Simulation summary

PBEsol predicts that O6TeW in P21 (remark: doubtful) has a hole eff. mass (directional harmonic avg.) of 1.441 mₑ. LAK gives ordered In0.4Al0.6Sb in Imm2 (remark: doubtful: it includes the strain energy of another functional's geometry) a formation energy per atom of -0.26 eV/atom. PBE predicts that the (0001) Mn3Pt surface in P63/mmc (7.9-Å-thick slab) (remark: doubtful: it includes the strain energy of another functional's geometry) has a surface energy of 2.46 J m⁻². PBE predicts that the (11-20) lithium bismuthate surface in R-3c (10.9-Å-thick slab) has a VBM depth below vacuum of 7.32 eV.